Calculated properties

PBEsol ΔSCF on r2SCAN geometries run on zinc blende ZnS, Al-Al pair (Al_{Zn}–Al_{Zn}), charge 0, atom: S with 2 Zn at 2.32 Å and 2 Al at 2.38 to 2.39 Å, 2.4 Å from the defect (remark: such values missed their lab check, which had only other elements) finished: S 2p binding energy shift with respect to the pristine bulk = -0.28 eV
DFT-HSE06 run on amorphous Al2O3 film on a β-Ga2O3(-201) substrate, Al atom (bonded to 4 O at 1.78 to 1.86 Å; 1.7 Å from the defect's centre; 3.0 Å into the amorphous Al2O3 from the interface) at an O vacancy (charge +2; 1.9 Å into the amorphous Al2O3 from the interface) in a stack (remark: one small model of the interface; the glass has partly ordered) finished: IAO partial charge on Al in the ground state = 1.36 e
HSE06 on r2SCAN geometries run on amorphous In-Zn oxide (In:Zn = 2:1), In atom (neighbours O at 2.09, 2.16 and 2.18 Å; H at 1.87 Å; nearest metal In at 3.26 Å; 1.87 Å from the defect) at an O vacancy with one H 3.3 Å away (charge 0; as H on metal; the missing O was bonded to 1 In and 2 Zn; the metals nearest to the vacant site are In at 2.0 Å, In at 2.0 Å, In at 2.6 Å, In at 2.7 Å and In at 3.8 Å) (remark: a learned potential made the glass; it may ionize in a larger cell; this form is never the stable one in HSE06) finished: site-projected s spin magnetisation (PAW sphere) = 0.050 electrons, l = 1 projected spin population in the atom's PAW augmentation sphere = 0.040 electrons, l = 2 spin population in the atom's PAW augmentation sphere = 0.010 electrons
PBE0-D3(BJ)//ωB97X-D3(BJ) run on the reactant complex of the gas-phase protolysis MoH2(EtCp)2 + HI → MoH2(EtCp)I + EtCpH, singlet; EtCpH: 1-ethylcyclopentadiene (remark: not checked against measurements) finished: ΔH(298 K) relative to separated reactants = -41.8 kJ mol⁻¹